First-principles data

r2SCAN+rVV10 run on C17H12FNO3 in P21 finished: electron mass (at 5° from c) = 4.4 m_e, electron mass (at 5° from the normal to the bc plane) = 11 m_e, electron mass (along b) = 30 m_e